DFT results

Im$\bar{3}$m W(111) covered by P6$_{3}$/mmc BN(0001); r2SCAN+rVV10 (remark: this method missed its lab check); static permittivity of the film's bulk crystal along the normal 3.34; electronic permittivity of the film's bulk crystal along the normal 2.77
Fm$\bar{3}$m Cu(100) covered by P4/nmm LaOF(001); r2SCAN+rVV10 (remark: this method missed its lab check); static permittivity of the film's bulk crystal along the normal 10.7; electronic permittivity of the film's bulk crystal along the normal 3.15
1L SnS$_{2}$ covered by P4$_{2}$/nmc ZrO$_{2}$(101); r2SCAN+rVV10 (remark: this method missed its lab check); static permittivity of the film's bulk crystal along the normal 49.9; electronic permittivity of the film's bulk crystal along the normal 5.11
I4$_{1}$/amd Mo$_{2}$N(100) covered by Fm$\bar{3}$m BaF$_{2}$(111); r2SCAN+rVV10 (remark: this method missed its lab check); static permittivity of the film's bulk crystal along the normal 7.33; electronic permittivity of the film's bulk crystal along the normal 2.30
P6$_{3}$mc MoN(10$\bar{1}$0) covered by Fm$\bar{3}$m MgO(100); r2SCAN+rVV10 (remark: this method missed its lab check); static permittivity of the film's bulk crystal along the normal 9.38; electronic permittivity of the film's bulk crystal along the normal 3.01
Fm-3m BaF2(111) on P63/mmc Co(0001); r2SCAN+rVV10 (remark: this method missed its lab check); static permittivity of the film's bulk crystal along the normal 7.33; electronic permittivity of the film's bulk crystal along the normal 2.30
Im$\bar{3}$m Ta(100) covered by I$\bar{4}$2d SiO$_{2}$(001) (distorted by relaxation); r2SCAN+rVV10 (remark: this method missed its lab check); static permittivity of the film's bulk crystal along the normal 4.02; electronic permittivity of the film's bulk crystal along the normal 2.21
Fm$\bar{3}$m TiC(100) covered by P4$_{2}$/nmc ZrO$_{2}$(100) (distorted by relaxation); r2SCAN+rVV10 (remark: this method missed its lab check); static permittivity of the film's bulk crystal along the normal 65.0; electronic permittivity of the film's bulk crystal along the normal 5.29
graphene covered by P2$_{1}$/c ZrO$_{2}$(110); r2SCAN+rVV10 (remark: this method missed its lab check); static permittivity of the film's bulk crystal along the normal 21.6; electronic permittivity of the film's bulk crystal along the normal 5.01
Fm-3m ZrO2(111), distorted by relaxation, on P-6m2 WN(0001); r2SCAN+rVV10 (remark: this method missed its lab check); static permittivity of the film's bulk crystal along the normal 37.8; electronic permittivity of the film's bulk crystal along the normal 5.33
Fm$\bar{3}$m ZrN(100) covered by R$\bar{3}$m YOF(0001); r2SCAN+rVV10 (remark: this method missed its lab check); static permittivity of the film's bulk crystal along the normal 11.3; electronic permittivity of the film's bulk crystal along the normal 3.11
Fm$\bar{3}$m Pd(100) covered by R$\bar{3}$m YOF(0001); r2SCAN+rVV10 (remark: this method missed its lab check); static permittivity of the film's bulk crystal along the normal 11.3; electronic permittivity of the film's bulk crystal along the normal 3.11